Q: What does r²SCAN give for Mg_Si at the (110) twin boundary of MnP-type NiSi (most stable site, one solute atom per 0.68 nm²)?
A: The distance from the Mg solute to the nearest Ni atom is 2.46 Å, the distance from the Mg solute to the nearest Si atom is 2.55 Å, the QTAIM charge of the Mg solute is 1.60 e and the V_Voronoi of the Mg solute is 13.2 Å³.